Simulation summary

MN12-SX predicts that Rb2TeBr2Cl2I2 (C2/m) (-4.5% uniaxial strain along [010], other dimensions held) has a calculated band gap of 2.3 eV.